DFT results

Task: estimate the r²SCAN+D3(BJ) result for K2Na2Cu4Te3Se [Cm].
Answer: hole conductivity effective mass (directional harmonic mean) 0.234 m_e and KNaCu2Te2–KNaCu2Se2 mixing energy (P-3m1 endmembers as reference) 10.93 meV atom⁻¹

Task: estimate the r2SCAN meta-GGA result for LiBaBi [P-6m2] (remark: doubtful).
Answer: hole conductivity effective mass (directional harmonic mean) 0.161 m_e

Task: estimate the mBEEF result for Pb2HfZrO6 [R3] (remark: doubtful: it relaxed to a cell whose proportions differ from the given one's by over 8%).
Answer: hole conductivity effective mass (directional harmonic mean) 0.735 m_e and PbHfO3–PbZrO3 mixing energy (R-3 endmembers as reference) 0.381 meV atom⁻¹

Q: What does LAK give for Au3VTe4 [P-43m]?
A: The hole conductivity effective mass (directional harmonic mean) is 0.294 m_e.